Task: estimate the rSCAN result for ZnIn4SnN6 (Cm) (remark: doubtful: it includes the strain energy of another functional's geometry).
Answer: formation energy -0.07 eV per atom

Q: What does MACE-MPA-0 (machine-learned potential) give for ordered AlTa₀.₅Nb₀.₅O₄ (I4̄, no. 82)?
A: The formation energy is -2.95 eV per atom.

Task: estimate the DFT (PBEsol) result for a sheet of InOCl.
Answer: formation energy -1.46 eV per atom

Q: What does PET-MAD-S 1.6 (machine-learned potential) give for MoWTaN₃ (R3, no. 146)?
A: The formation energy is -0.65 eV per atom.

Q: What does DFT (PBEsol) give for CdGaSe2Br (P2/m)?
A: The formation energy is -0.42 eV per atom.

Task: estimate the DFT (PBE) result for ilmenite cadmium metastannate.
Answer: formation energy -1.41 eV per atom

Task: estimate the PBE+D3(BJ) result for SbNbAs₂Cl₂ (P6̄m2, no. 187).
Answer: formation energy -0.23 eV per atom

Q: What does DFT-LDA give for VTaO₅ (Pm, no. 6)?
A: The formation energy is -2.81 eV per atom.